Ge3P4 [P-43m], In atom occupying a Ge lattice site, 1 out of 24 by hybrid DFT (HSE06) (remark: doubtful: it includes the strain energy of another functional's geometry) -> substitution energy 0.69 eV
TiS [P6_3/mmc], Ag atom occupying a Ti lattice site, 1 out of 18 by SevenNet-l3i5 (machine-learned potential) -> substitution energy 3.15 eV
WFeCo2 [P4/mmm], Ni atom occupying a Fe lattice site, 1 out of 8 by DFT (r2SCAN) (remark: doubtful: the cells may be in different spin or electronic states, so their differences needn't come from the stated change) -> substitution energy -0.47 eV
Sn3PO4F3 [R3], Si atom occupying a P lattice site, 1 out of 4 by MACE-MPA-0 (machine-learned potential) -> substitution energy -0.09 eV
La3CuSiS7 [P6_3], In atom occupying a Si lattice site, 1 out of 4 by hybrid DFT (HSE06) -> substitution energy 2.39 eV
TaSe2 [P-6m2], I substituting for Se (site 1 of 4), 1 in 24 by PET-MAD-S 1.6 (machine-learned potential) (remark: doubtful: it includes the strain energy of another functional's geometry) -> substitution energy 0.28 eV
ordered ZnSe0.75Te0.25 [Pmm2], S atom occupying a Te lattice site, 1 out of 4 by r2SCAN+D3(BJ) -> substitution energy -0.80 eV
Cu2HgGeSe2Te2 [C2], As atom occupying a Te lattice site, 1 out of 8 by MACE-MPA-0 (machine-learned potential) -> substitution energy 0.46 eV